[r²SCAN] In3Al3P5As (P3m1): atomic volume = 23.4 Å3/atom
[DFT-LDA] ZrPtSe3Te (#156): atomic volume = 22.3 Å3/atom